DFT results

Zr5CuSb3 (P6_3/mcm, hexagonal), Li at the Cu position (LiCu), site fraction 1/4 by hybrid DFT (HSE06) → density of states within about 0.4 eV of the Fermi level 0.468 states/eV per atom
Y2IrGa (P4/mmm) by DFT-PBEsol → density of states within about 0.4 eV of the Fermi level 0.521 states/eV per atom
SrMg6Al2 (P4/mmm, tetragonal), neutral missing Al atom (VAl), supercell of 72 atoms by OFR2 → density of states within about 0.4 eV of the Fermi level 0.443 states/eV per atom
Ti3AgCu4 (Pmm2, orthorhombic), Au at the Ag position (AuAg), site fraction 1/4 by DFT-PBEsol → density of states within about 0.4 eV of the Fermi level 0.803 states/eV per atom
Ti4SnSiN2 (P-6m2, hexagonal), P at the N position (PN), site fraction 1/8 by HISS → density of states within about 0.4 eV of the Fermi level 0.437 states/eV per atom
anti-rutile Ti2N, C at the N position (CN), site fraction 1/8 by DFT (LDA) → density of states within about 0.4 eV of the Fermi level 0.540 states/eV per atom
Pd3Nb6S16Br2 (P1, triclinic), far configuration by optB88-vdW → density of states within about 0.4 eV of the Fermi level 0.229 states/eV per atom
Ta3W5 (Im-3m, cubic), vanadium at the Ta position, site fraction 1/12 by hybrid DFT (HSE06) → density of states within about 0.4 eV of the Fermi level 0.476 states/eV per atom